PdTa2 (space group I4/mmm, no. 139); N12 (remark: without LO-TO splitting); maximum zone-center phonon frequency (no LO-TO splitting) 164 cm⁻¹